When RaPH [R3m] is calculated with GGA-PBEsol (remark: doubtful: two programs disagree under PBEsol), the Γ-point frequency of the computational cell's topmost phonon branch is 2114 cm-1.